DFT results

## Cu2NI (space group C2), (100) facet, 7.0 Å film
PBEsol results
remark: doubtful
electron work function: 5.42 eV

## Ti2VCN2 (space group P3m1)
PBEsol results
near-Fermi-level density of states (DOS, window half-width ≈ 0.4 eV): 0.443 states/eV per atom

## indium aluminum oxide (InAlO3) (space group R32), neutral Al-on-In antisite defect (Al_In), 40-atom cell, from the pure elements
MACE-MPA-0 (machine-learned potential) results
E_f: -3.34 eV

## hexagonal close-packed lutecium, (0001) facet, 10.7 Å film
CHGNet 0.3.0 (machine-learned potential) results
surface energy: 0.69 J/m²

## alpha-PdBi2 (space group C2/m), (010) facet, 8.5 Å film
r2SCAN results
near-Fermi-level density of states (DOS, window half-width ≈ 0.2 eV): 0.469 states/eV per atom

## Al5SbPAs3 (space group Cm)
PBEsol results
harmonic average of the effective mass of holes over crystal directions: 0.350 m0
mixing enthalpy with respect to Cm Al5P2As3 and Cm Al5Sb2As3: 9.555 meV/atom

## intermetallic CoAgCu (space group I4mm)
EAM (force field) results
minimum optical phonon frequency ω_min at the Γ point (imaginary modes negative): 116.1 cm-1

## tin hafnium germanide (SnHfGe2) (space group R3m)
PBE results
cell volume per atom: 29.5 Å³/atom

## Pb3S2Se (space group I4/mmm), (110) facet, 9.1 Å film
HSE06@PBE results
electron affinity χ: 3.46 eV

## NaH (space group Fm-3m)
PBE0@PBE results
calculated band gap: 5.49 eV

## hafnium titanate (space group P21212), (010) facet, 5.1 Å film
PBEsol results
electron affinity χ: 3.77 eV

## Ti2N2ClBr, two-dimensional (2D) nanosheet
r2SCAN results
calculated largest energy gap near the Fermi level: 0.904 eV
calculated gap between the highest occupied and lowest unoccupied levels: 0.904 eV

## Hf2TaNbN4 (space group Pmm2)
r2SCAN results
near-Fermi-level density of states (DOS, window half-width ≈ 0.4 eV): 0.305 states/eV per atom

## cadmium zinc mercury telluride (Cd2ZnHgTe4) (space group Cm)
vdW-DF-C09 results
mixing enthalpy with respect to Cm CdHgTe2 and Cm CdZnTe2: 3.660 meV/atom

## intermetallic CoAg (space group P-6m2), (11-20) facet, 9.3 Å film
LDA results
remark: doubtful: it includes the strain energy of another functional's geometry
surface energy: 1.56 J/m²

## indium aluminum gallium telluride (In10AlGaTe12), two-dimensional (2D) nanosheet
rSCAN results
remark: doubtful
electron affinity χ: 3.88 eV